Computed values

Calculations on Ag incorporated on the Zn sublattice (AgZn) in zinc monoxide (ZnO) (charge -1, no free-carrier scattering, 1e20 defects/cm³) with r2SCAN + T-matrix and Boltzmann transport (remark: this method missed its lab check on dopants that give free carriers; the defect's scattering is probably a little low; rough, as an atom is too loosely held to be harmonic) yield an average phonon-defect relaxation rate 1/τ at 1.5 THz, force-constant change only of 200 ns⁻¹, an average phonon-defect relaxation rate 1/τ at 2 THz, force-constant change only of 39 ns⁻¹, an average phonon-defect relaxation rate 1/τ at 3 THz, force-constant change only of 64 ns⁻¹ and an average phonon-defect relaxation rate 1/τ at 4 THz, force-constant change only of 60 ns⁻¹.
With r2SCAN + T-matrix and Boltzmann transport, we obtain for Ir incorporated on the Al sublattice (IrAl) in aluminium nitride (AlN) (charge -1, 3 unpaired electrons, no free-carrier scattering, 1e20 defects/cm³) (remark: this method missed its lab check on dopants that give free carriers; the defect's scattering is probably a little low; leaves out scattering by the defect's spin or reorientation) an average phonon-defect relaxation rate 1/τ at 2 THz, force-constant change only of 0.58 ns⁻¹, an average phonon-defect relaxation rate 1/τ at 3 THz, force-constant change only of 4.6 ns⁻¹, an average phonon-defect relaxation rate 1/τ at 4 THz, force-constant change only of 110 ns⁻¹, an average phonon-defect relaxation rate 1/τ at 6 THz, force-constant change only of 100 ns⁻¹, an average phonon-defect relaxation rate 1/τ at 8 THz, force-constant change only of 120 ns⁻¹ and an average phonon-defect relaxation rate 1/τ at 12 THz, force-constant change only of 110 ns⁻¹.
Calculations on Ta incorporated on the Ga sublattice (TaGa) in gallium(III) antimonide (GaSb) (neutral, 2 unpaired electrons, 1e20 defects/cm³) with PBEsol (partly with r2SCAN force constants) + T-matrix and Boltzmann transport (remark: the same calculation in r2SCAN missed its lab check; leaves out scattering by the defect's spin or reorientation; the host's gap nearly or wholly closes in this functional; sensitive to a small gap between the defect's levels) yield an average phonon-defect relaxation rate 1/τ at 0.5 THz, force-constant change only of 0.18 ns⁻¹, an average phonon-defect relaxation rate 1/τ at 1 THz, force-constant change only of 6.8 ns⁻¹, an average phonon-defect relaxation rate 1/τ at 1.5 THz, force-constant change only of 61 ns⁻¹, an average phonon-defect relaxation rate 1/τ at 2 THz, force-constant change only of 41 ns⁻¹ and an average phonon-defect relaxation rate 1/τ at 3 THz, force-constant change only of 4.7 ns⁻¹.
Calculations on Ge on Zn's site in zinc-blende ZnSe (space group F-43m) (neutral, 1e20 defects/cm³) with PBEsol (partly with r2SCAN force constants) + T-matrix and Boltzmann transport (remark: the same calculation in r2SCAN missed its lab check; from a small supercell, whose images affect the defect strongly) yield an average phonon-defect relaxation rate 1/τ at 0.5 THz, force-constant change only of 0.86 ns⁻¹, an average phonon-defect relaxation rate 1/τ at 1 THz, force-constant change only of 110 ns⁻¹, an average phonon-defect relaxation rate 1/τ at 1.5 THz, force-constant change only of 66 ns⁻¹, an average phonon-defect relaxation rate 1/τ at 2 THz, force-constant change only of 41 ns⁻¹ and an average phonon-defect relaxation rate 1/τ at 3 THz, force-constant change only of 13 ns⁻¹.